Calculated properties

Compound & Space group & Case & Method & Remark & Result \\
\hline
the bcc W(110) / C54 TiSi2(001) junction & - & listed from the bottom up, matched at 11:4 surface cells, strained by up to 1.7%, each crystal's close-packed rows turned from the last one's by 12°, with a the shortest axis and c the longest & RPBE & the same calculation in r2SCAN missed its lab check; an idealized interface & work of adhesion between the lower W and the upper TiSi$_{2}$ 3.73 J m⁻² \\
Al substituting for Cu at the (101)[010] symmetric tilt grain boundary in θ-CuAl2 & - & 1.08 solute atoms per nm² & PBEsol & not checked against measurements; a lower structure of the clean boundary exists; the solute's site lies off the boundary plane & segregation energy from the same sort of site in bulk CuAl$_{2}$ (negative if bound) at the most stable site -0.02 eV \\
amorphous multicomponent oxide with In, Ga and Zn cations in a mole ratio of 2:2:1 & - & O atom (bonded to 2 In and 1 Ga at 1.85 to 2.12 Å), defect-free, quenched sample 6 & LAK on r2SCAN geometries & such values missed their lab check; a learned potential made the glass & ¹⁷O NMR quadrupolar coupling parameter C_Q 3.96 MHz \\
Ti(CH3CH(CH3)O)4 adsorbed on Si-terminated C54-TiSi2(111) precovered with 17.6 Ti per nm² & - & 1.82 nm² cell & rev-vdW-DF2 & an adsorbed state may be short-lived & net Bader charge of the adsorbate -2.02 e; ΔΦ$_{ads}$ -0.84 eV; largest harmonic frequency of the adsorbed species 3069 cm-1 \\
carbon-doped oxide (SiCOH) with two CH3 for every three Si (amorphous Si$_{27}$C$_{18}$O$_{45}$H$_{54}$ model) & - & reaction Si-O + H2S → Si-SH + H-O of one molecule with one Si-O bond, at one 1.63 Å bond picked for a low transition state, with the attacked Si bonded to 3 O and 1 C, and the leaving O to 2 Si at an angle of 140° to the bond & r2SCAN on r2SCAN+rVV10 geometries & barely checked against measurements; the glass is a bond-switching model; probably about 0.2 eV too low, to judge by coupled cluster on molecules & transition state energy E$_{TS}$ (referenced to the free gas and pristine glass) 1.66 eV; activation energy E$_{a}$ from the lowest-energy pre-reaction state at the bond 1.80 eV \\
electron-induced cleavage of a free MoO$_{2}$(NH$_{2}$) molecule into neutral MoO$_{2}$, the NH$_{2}$⁺ fragment ion and 2 outgoing electrons & - & - & ωB97M-V//ωB97X-D3(BJ) & not checked against measurements & 0 K thermochemical threshold energy 15.30 eV \\
unsupported ultrathin film of rutile-phase GeO$_{2}$ (P42/mnm) consisting of 6 cation planes parallel to (101) & - & 2×1 cell, with 5 H2O taken up on each face per 46 Å² cell & one-shot HSE06 on r2SCAN+rVV10 orbitals and geometries & not checked against measurements & formation energy from bulk rutile (P42/mnm) and free H$_{2}$O molecules at 0 K -103.7 meV per cation \\
OZn & - & interstitial Ru & DD-RSH-CAM & this charge state isn't settled & minimum Ru–O interatomic distance in charge state +4 1.87 Å; minimum Ru–O interatomic distance in charge state +3 1.98 Å; minimum Ru–O interatomic distance in charge state +2 2.10 Å; minimum Ru–O interatomic distance in charge state +1 1.91 Å; minimum Ru–O interatomic distance in charge state 0 1.90 Å \\
amorphous In-Zn oxide (In:Zn = 1:3) & - & In atom (bonded to 5 O at 2.10 to 2.20 Å), defect-free, quenched sample 1 & HSE06 on r2SCAN geometries & such values missed their lab check, which had only other elements; a learned potential made the glass; the sign means little, as η is near 1 & C_Q(¹¹⁵In) 230 MHz \\
free-standing HfO$_{2}$ slab (parent phase: monoclinic P21/c, orientation: (001), cation layers: 6) & - & with 2 HF taken up on each face per 26 Å² cell & r2SCAN+rVV10 & not checked against measurements; sensitive to the arrangement of H & mean bond length of F bound to 1 cation (at the face with the higher vacuum level) 1.96 Å; mean Bader charge of F bound to 1 cation (at the face with the higher vacuum level) -0.73 e; average bond length of 2-fold coordinated F at the surface with the higher vacuum level 2.14 Å; mean Bader charge on F atoms coordinated to 2 cations on the higher-vacuum-level face -0.76 e; average bond length of 3-fold coordinated O at the surface with the higher vacuum level 2.07 Å; mean Bader charge on O atoms coordinated to 3 cations on the higher-vacuum-level face -1.29 e \\
InP & - & Au incorporated on the In sublattice, net spin 2 μB at charge 0 and 1 μB at charge -1 & HISS & the spin is unsure; such values missed their lab check & FWHM at 0 K of the luminescence from electron capture by a centre of charge 0 0.12 eV; PL band width W(0 K) for hole capture by the -1 state 0.12 eV \\
amorphous multicomponent oxide with In, Ga and Zn cations in a mole ratio of 5:1:6 & - & 90 O atoms, defect-free, quenched sample 1 & r2SCAN with semicore states & such values missed their lab check; a learned potential made the glass & all-site mean magnitude of C_Q (e²qQ/h) for ¹⁷O 2.89 MHz; mean absolute ¹⁷O quadrupolar coupling constant C_Q over the 17 sites coordinated by 3 metal atoms 3.97 MHz; mean absolute ¹⁷O quadrupolar coupling constant C_Q over the 72 sites coordinated by 4 metal atoms 2.65 MHz \\
gas-phase dissociative ionization e⁻ + Zn(OMe)2 → Zn(OMe) + OCH3⁺ (rearranged) + 2 e⁻ & - & - & ωB97M-V//ωB97X-D3(BJ) & not checked against measurements & 0 K thermochemical threshold energy 10.65 eV \\
Ge:P (Fd-3m, [P] = 6.8×10²⁰ cm⁻³, 1.56% of Ge sites) & - & periodic array of neutral dopants, at the undoped r2SCAN lattice, no spin-orbit coupling, conduction band edge taken at L & TASK on r2SCAN geometries & not checked against measurements & dopant-induced VB edge shift (host-core reference) -0.072 eV; Bloch character retained by the valence band edge 99 %; VBM weight on P 1.2 %; conduction-band shift ΔE$_{c}$ relative to the undoped crystal, aligned at the host cores -0.106 eV; unfolded weight at the conduction band edge E$_{c}$ 96 %; P character of the CBM 2.4 % \\
Al-substituted rutile TiO$_{2}$ (16-f.u. supercell, 2 Al_Ti, 1 oxygen vacancy) & - & lowest arrangement found, (001) film at +1% biaxial strain, space group Cm, the ideal rutile cell's axes a ≤ b & PBEsol & not checked against measurements; the rutile cell can't hold a distortion that may lower it & a-axis lattice constant 4.626 Å; unit cell parameter b 4.626 Å; lattice constant c 2.916 Å; unit-cell volume per formula unit (V/Z) 31.20 Å³; greatest deviation of any interaxial angle from 90° 1.1 ° \\
surface reaction N$_{2}$* → 2 N* over the Al-terminated (100) plane of RuAl & - & - & r2SCAN+rVV10//rev-vdW-DF2 & not checked against measurements & ΔE$_{rxn}$ (species adsorbed separately) -0.35 eV \\
dried a-SiO$_{2}$ substrate with strained Si exposed at the surface and free OH at 1.4 groups/nm² & - & SiHCl3 adsorbed, 1.45 nm² cell, gas at 10 Pa & transition-state theory on ωB97M-V//r2SCAN+rVV10 & not checked against measurements; one patch of a glass that a learned potential made; the slab has a lower form & lg θ$_{eq}$ for molecular adsorption at 250 °C, with no reactions considered -6.7 \\
aqueous reaction in which water splits the Si-O bond of the Ga-silicate cluster Si(OH)$_{3}$-OGa(OH)$_{2}$(H$_{2}$O) & - & 3 further explicit waters, in pure water, associative path & ωB97M-V/SMD//B3LYP-D4 & this method missed its lab check; the change with temperature is unreliable; the metal has fewer neighbors than in many solids, so may react far more easily than its film; the metal may hold too few waters; forms with a further bridge, which can be much lower, were left out & Gibbs energy of activation at 80 °C taken as the largest increase from the reactants or any preceding minimum 77.9 kJ/mol; decadic logarithm of the Eyring–Polanyi rate per bond in s⁻¹ at 80 °C in neat water 1.3; Gibbs energy of activation at 160 °C taken as the largest increase from the reactants or any preceding minimum 89.6 kJ/mol; decadic logarithm of the Eyring–Polanyi rate per bond in s⁻¹ at 160 °C in neat water 2.1 \\
one Mg atom on free-standing monolayer 1H-WSe2 with a vacancy of one W and three of its Se neighbours (cut from the upper face) & - & - & rev-vdW-DF2 on r2SCAN+rVV10 geometries & the same calculation in r2SCAN+rVV10 missed its lab check & E$_{b}$ at the lowest-energy site, relative to the free atom (positive = bound) 2.26 eV; energy at the top of the pass-through barrier, relative to the atom far from the sheet -1.86 eV; most favorable site energy, adatom on the perfect sheet as reference -2.01 eV; energy change from an adatom on the pristine sheet to the transition state for crossing the sheet -1.61 eV \\
C$_{2}$H$_{4}$* → CH$_{2}$CH* + H* on the Mo/Si-terminated (110) surface of tetragonal MoSi$_{2}$ & - & - & r2SCAN+rVV10//rev-vdW-DF2 & not checked against measurements & ΔE$_{rxn}$ (species adsorbed separately) 0.38 eV \\
bare TiN(100) & - & tricarbonyl(trimethylenemethane)ruthenium adsorbed on a full inhibitor layer of trimethoxy(propyl)silane (bound by Si(nPr)(OMe)3 → SiC5H13O2* + CH3O*; 1.7 per nm²), 1.78 nm² cell, gas at 10 Pa & transition-state theory on rev-vdW-DF2//r2SCAN+rVV10 & not checked against measurements; its electronic state is in doubt; with estimated vibrations & lg θ$_{eq}$ for molecular adsorption at 250 °C, with no reactions considered -10.3 \\
ordered In$_{0.125}$Al$_{0.875}$N & Cm & La incorporated on the In sublattice, an ordered alloy & DD-RSH-CAM & a charge may not be stable & maximum stable charge state 2 e; q$_{min}$ (lowest stable charge state) 0.00 e \\
reduced-density amorphous InGaZnO$_{4}$ (ρ = 5.24 g cm⁻³) & - & In atom (neighbours O at 2.14, 2.16, 2.19, 2.22, 2.23 and 2.36 Å; nearest metal Ga at 3.00 Å; 4.99 Å from the defect) at an O vacancy (charge +1; the missing O was bonded to 1 In and 2 Zn; nearest metals Zn at 2.1 Å, Zn at 2.2 Å, In at 2.2 Å, Zn at 3.5 Å and In at 5.0 Å) & HSE06 on r2SCAN geometries & a learned potential made the glass; this form is never the stable one in HSE06 & spin-up minus spin-down s-electron count in the atomic PAW sphere 0.010 electrons; α minus β p-electron population in the atom's PAW sphere 0.004 electrons; net spin of d character in the atom's projector augmented-wave sphere 0.001 electrons \\
Si & P6$_{3}$/mmc & Bi_Si at the (0001) I3 (T2) stacking fault, charge +1, relative to its site in the bulk & PBEsol on rescaled r2SCAN geometries (VASP) & not checked against measurements & relative energy of the site with local hexagonal stacking at a distance of 1.2 Å from the middle of the fault -0.015 eV; E$_{seg}$ (cubic stacking, 2.0 Å from the fault midplane) 0.053 eV \\